DFT results

| Formula | Space group | System | Method | Density of states N(E) averaged over approximately E_F ± 0.2 eV [states/eV per atom] |
|---|---|---|---|---|
| (10-10) hcp yttrium surface | P63/mmc | 9.3 Å thick | r2SCAN | 1.736 |